First-principles data

the reaction SiSiSi* → Si2* + Si* on Ir(211) | harmonic transition-state theory on RPBE//rev-vdW-DF2 (remark: the barrier may be too low, as DFT didn't follow the whole path) | log10 of the reverse rate constant in s⁻¹ at 300 °C, per site at unit coverages 12.6
TiO<sub>2</sub>(101) (anatase, clean surface), ordered monolayer of the carboxylic acid C13H10O2 (R-COOH → RCOO* + H*, R = biphenyl-4-yl, H* on a surface anion) | optB88-vdW on rev-vdW-DF2 geometries (remark: this kind of calculation missed its lab check; at one density or more, protons moved, so the layer isn't quite the equation's product) | surface density that minimises the energy per adsorbed molecule (2.58, 3.45 and 5.17 compared) 3.45 molecules/nm²